Calculated properties

A full inhibitor layer of acetylacetone (enol) (bound by Hacac → C5H7O2* + ½ H2) on bare molybdenum(110) (1.54 nm² cell, 3.3 molecules per nm²) was studied in RPBE//r2SCAN+rVV10 (remark: r2SCAN+rVV10 missed its lab check on layers' densities and losses; this form may be reached only by further steps), where its mean ΔE<sub>rxn</sub> per molecule equals -0.38 eV and its ΔE for re-adding the most weakly bound molecule to the layer equals 1.00 eV.

A full inhibitor layer of butylphosphonic acid (bound by BuPO3H2 → PC4H10O3* + ½ H2) on bare Ru(0001) (1.57 nm² cell, 5.7 molecules per nm²) was studied in rev-vdW-DF2//r2SCAN+rVV10 (remark: r2SCAN+rVV10 missed its lab check on layers' densities and losses), where its mean ΔE<sub>rxn</sub> per molecule equals -1.92 eV and its ΔE for re-adding the most weakly bound molecule to the layer equals -2.39 eV.

Within ωB97M-V//r2SCAN+rVV10, a full inhibitor layer of 1-hexyne (bound by BuCCH + H* → C6H11*) on a-SiO<sub>2</sub> (4.1 OH/nm²) (1.45 nm² cell, 3.4 molecules per nm²) (remark: r2SCAN+rVV10 missed its lab check on layers' densities and losses; one patch of a glass that a learned potential made; the slab has a lower form; this layer may not form) is found to have a mean ΔE<sub>rxn</sub> per molecule of -1.66 eV and a ΔE for re-adding the most weakly bound molecule to the layer of -1.55 eV.

A full inhibitor layer of aniline (bound by aniline → C6H6N* + ½ H2) on bare tungsten(110) (1.48 nm² cell, 2.0 molecules per nm²) was studied in optB88-vdW//r2SCAN+rVV10 (remark: r2SCAN+rVV10 missed its lab check on layers' densities and losses; the full layer's count is a toss-up), where its mean ΔE<sub>rxn</sub> per molecule equals -2.33 eV and its ΔE for re-adding the most weakly bound molecule to the layer equals -2.23 eV.